Simulation summary

We ran HSE06 on Na at an interstitial site in stibnite antimony trisulfide (space group Pnma) (remark: this charge state isn't settled) and found that its nearest-neighbour Na–S distance, charge state -1 is 2.58 Å.